According to PBE+D3(BJ), ordered In$_{0.25}$Ga$_{0.75}$Te [P3m1, trigonal] (under biaxial strain of +1.5% in the (0001) plane) has a lattice strain Δd/d$_{0}$ of the (0001) planes of -0.884 %.
According to PBEsol, Mo has a bulk modulus of 280 GPa. Experimentally, it has a bulk modulus of 272.5 GPa (298 K, isothermal).
At the r2SCAN level, NbWMoSi$_{6}$ [Fmm2, orthorhombic] ((001) plane strained biaxially by +2.4%, remaining dimensions unchanged) shows a mean NN distance of 2.633 Å, a shortest bond length from Nb to its first coordination sphere of 2.658 Å and a longest Nb bond length in the first coordination shell of 2.720 Å.
According to PBEsol, InGaAlAs$_{3}$ [P3m1, trigonal] has a mean atomic volume of 25 Å3/atom.
According to PET-OMat-S (machine-learned potential), Mg$_{2}$ZnO$_{3}$ [P$\bar{3}$m1, trigonal] (under biaxial strain of +2% in the (0001) plane) has a total energy per atom referenced to zero strain of 8.210 meV per atom and an average in-plane stress (tensile positive) of 6.507 GPa.
At the LDA level, Ga3SbAs2 [P3m1] shows a bulk modulus of 66 GPa.
According to r²SCAN+rVV10, Mo$_{2}$PTe$_{2}$ [R$\bar{3}$m, rhombohedral] has a mean atomic volume of 22 Å3/atom.
At the PBEsol level, ordered Sn$_{0.5}$Ge$_{0.25}$Si$_{0.25}$O$_{2}$ [Cmmm, orthorhombic] (under biaxial strain of -0.5% in the (010) plane) shows a lattice constant a of 6.330 Å, a unit-cell parameter b of 6.499 Å, a unit-cell parameter c of 5.991 Å, a ρ of 6.281 g/cm3, a mean NN distance of 1.857 Å and a shortest bond length from O to its first coordination sphere of 1.777 Å.
At the PBEsol level, ordered Ge$_{0.5}$Si$_{0.5}$O$_{2}$ [C2, monoclinic] (external pressure of 4 GPa) shows a mean atomic volume of 14 Å3/atom.
According to SevenNet-l3i5 (machine-learned potential), Bi$_{2}$OTeCl$_{2}$ [P$\bar{4}$m2, tetragonal] has a ΔE$_{f}$ of -0.4 eV/atom.
According to LDA, ordered AlP$_{0.5}$As$_{0.25}$Sb$_{0.25}$ [Pmm2, orthorhombic] has a harmonic average of the effective mass of holes over crystal directions of 0.364 mₑ.
According to PBEsol, ScV2N2I [P-6m2] has a mean atomic volume of 14 Å3/atom.